compound; space group; theory; shear modulus [GPa]; Young's modulus [GPa]
CuNi2CoTe8; No. 164; r²SCAN+rVV10; 26; 68
Nb11MnSi24; No. 21; r2SCAN; 145; 342
Ni9Be3Si4; Pm-3m; r2SCAN; 58; 160
Zn4Re2Te3O20; P-3; r²SCAN+rVV10; 36; 92
MgBePtO4; No. 62; r2SCAN; 90; 229
α-AlF3; R-3c; r2SCAN; 70; 140
Ta4WGeB2; No. 140; r2SCAN; 179; 438
Y8Bi5Ge3Te24; Cm; r²SCAN+rVV10; 13; 35
BeScAlO4; No. 62; r2SCAN; 118; 296
Ta3Co3GaSiAs; No. 21; r2SCAN; 115; 290
Y2CF2; No. 164; r2SCAN; 75; 187
CuScHf3Ge4Se12; No. 160; r²SCAN+D4; 23; 55
Th2RhP; No. 63; r2SCAN; 32; 88
Tl3In3Al2S8; No. 9; r²SCAN+rVV10; 10; 28
K9Ni5Sn5O19; No. 1; r²SCAN+U; 57; 144
PtSb2(PO4)2(P2O7)2; R-3; r²SCAN+rVV10; 49; 118
BiAl2Se4; No. 126; r²SCAN+rVV10; 21; 50
TlRhO2(OH)2; Pc; r²SCAN+rVV10; 33; 88
ScTi2N2; No. 166; r2SCAN; 103; 262
TaS5; No. 11; r²SCAN+D4; 17; 43
Bi4O7; No. 2; r2SCAN; 41; 105
Sr2FeTiO6; No. 123; r²SCAN+U; 110; 274
ordered YW0.5Mo0.5O3; No. 14; r²SCAN+U; 67; 180
PrOsSi; No. 109; r2SCAN; 23; 66